Computed values

At the HSE06 on r2SCAN geometries level, an O atom (bonded to 2 Ga and 1 Zn; 2.96 Å from the defect) at an O vacancy (charge 0; the missing O was bonded to 1 In, 1 Ga and 1 Zn; nearest metals In at 1.6 Å, Ga at 1.7 Å, Zn at 2.2 Å, Zn at 3.0 Å and Ga at 3.6 Å) in am-InGaZnO₄ (remark: such values missed their lab check; a learned potential made the glass) shows a quadrupole coupling C_Q of ¹⁷O of 4.78 MHz.
According to PBEsol, t-phase HfO₂ (P42/nmc) with 6.25% Gd (cation-site basis) and 1.56% compensating O vacancies (O-site basis) (clamped to the polar phase's (001) plane at -2% biaxial strain, in its own lowest orientation, one quasi-random Hf30Gd2O63 cell) (remark: the same calculation in r2SCAN+rVV10 missed its lab check; functionals disagree widely) has a mean static permittivity (at fixed strain) of 42.0, a static permittivity normal to the film (at fixed strain, with its fourfold axis in the film's plane) of 48.6, a lowest principal static permittivity (at fixed strain) of 22.3, a middle principal static permittivity (at fixed strain) of 41.4 and a highest principal static permittivity (at fixed strain) of 62.2.
According to r2SCAN, NbIr in Pmma (axes b < c < a) has a lattice constant a of 13.752 Å, a lattice constant b of 2.858 Å and a lattice constant c of 4.845 Å.
At the transition-state theory on rev-vdW-DF2//r2SCAN+rVV10 level, the reaction [C4H9S]* + Ru(EtCp)2 → EtCp* + [C4H9S]Ru(EtCp) (Ru(EtCp)2 = bis(ethylcyclopentadienyl)ruthenium) at a full inhibitor layer of butanethiol (bound by BuSH + OH* → C4H9S* + H2O; 5.6 per nm²), less one molecule per cell, on Cu₂O(100) with 5.6 bridging OH/nm² (model of native copper oxide) (1.43 nm² cell, gas at 10 Pa) (remark: not checked against measurements; a structure isn't fully relaxed; a surface atom is drawn up, over an unknown barrier; from a constrained structure, not a true saddle; the final products' energy is unknown; with estimated vibrations) shows a log10 of the net rate per site in s⁻¹, ignoring competing reactions (150 °C) of -54.4, a log10 of the net rate per site in s⁻¹, ignoring competing reactions (250 °C) of -44.1 and a log10 of the net rate per site in s⁻¹, ignoring competing reactions (350 °C) of -37.0.
At the LAK on r2SCAN geometries level, an O atom (bonded to 2 In, 1 Ga and 1 Zn; 3.80 Å from the defect) at interstitial H (charge -1; as a hydroxyl; nearest metals Zn at 2.6 Å, In at 2.7 Å, In at 2.8 Å, In at 3.0 Å and Ga at 3.2 Å) in amorphous multicomponent oxide with In, Ga and Zn cations in a mole ratio of 2:2:1 (remark: such values missed their lab check; a learned potential made the glass; metals trap two of the electrons, and in HSE06 such forms are almost never as stable as charge +1; includes a lasting rearrangement of the glass) shows a quadrupole coupling C_Q of ¹⁷O of 2.23 MHz.
According to binary-encounter-Bethe (BEB) theory on Hartree-Fock orbitals with an ωB97M-V threshold, gaseous PH (name: phosphorus monohydride) (remark: not checked against measurements) has a total electron-impact ionization cross section at 10 eV of 0.00731 Å², a total electron-impact ionization cross section at 12 eV of 0.420 Å², a total electron-impact ionization cross section at 15 eV of 1.25 Å², a total electron-impact ionization cross section at 20 eV of 2.36 Å², a total electron-impact ionization cross section at 30 eV of 3.66 Å² and a total electron-impact ionization cross section at 50 eV of 4.36 Å².
At the r2SCAN + one-dimensional multiphonon theory with HSE06 coupling level, interstitial C in α-Al2O3 in R-3c (net spin 0 μB at charge 0 and 1 μB at charge -1) (remark: a lower electronic state was found; from an extrapolated curve; other routes probably dominate; such values missed their lab check badly, and real capture can be far faster) shows a direct multiphonon capture cross-section at 300 K (hole capture at charge -1) of 5.5e-22 cm².
At the r2SCAN on HSE06 geometries level, a complex of Al on the Si site and a F interstitial in α-quartz silica in P3₂21 (charge +1, spin 1/2, about C1 symmetry, nucleus: O with 2 Si at 1.59 to 1.63 Å, 2.62 Å from the atom with the most spin) (remark: a lower, rearranged state exists; HSE06, which gave the structure, may spread the hole too far; in a test radical the isotropic part was over 25% off the all-electron value) shows an isotropic ¹⁷O hyperfine coupling a of -1.84 MHz and an axial ¹⁷O hyperfine coupling b (A∥ = a + 2b) of -4.66 MHz.
According to PBE0-D3(BJ)/SMD//B3LYP-D4, the combined attack of H₃PO₄ and H₃O⁺ on a SiF₃-OSiH₃ cluster representing SiO₂ with Si–O bond rupture in aqueous medium (3 further explicit waters, etchant at 1 mol/L, its parts already together, associative path) (remark: this method missed its lab check; no saddle was found, so a constrained structure stands in for it) has a Gibbs energy of the third transition state relative to the separated reactants (Si-O breaks, 25 °C) of 47.3 kJ/mol.
According to optB88-vdW//rev-vdW-DF2, cyclo[CCHCHCCHCH](ads) → CHCHCCHCHC(ads) on W(110) (remark: the same calculation in rev-vdW-DF2 missed its lab check) has an activation barrier from the adsorbed reactant of 0.77 eV.
At the r2SCAN+rVV10 level, a 5-atom Co cluster on bare TiC(100) (unreacted with the surface) (remark: this method missed its lab check; rests on an intact structure that is metastable against reacting with the surface) shows an energy of the heaped or upright form less the flat-lying form of -0.12 eV.
At the HSE06 level, Al on the Si site in 4H-silicon carbide in P6₃mc (4H polytype, charge 0, spin 1/2, on the hexagonal site of Si, about C1 symmetry, nucleus: Al with 4 C at 1.97 to 2.01 Å, part of the defect, 2.01 Å from the atom with the most spin) (remark: the cell is far too small for this state; sensitive to the k-mesh) shows a quadrupole coupling eQVzz/h of ²⁷Al of 4.19 MHz, a field-gradient asymmetry η of 0.45, a net spin on the atom (in its Voronoi cell) of 0.014 electrons, a net s spin on the atom (in its PAW sphere) of -0.002 electrons, a net p spin on the atom (in its PAW sphere) of 0.009 electrons and a net d spin on the atom (in its PAW sphere) of 0.006 electrons.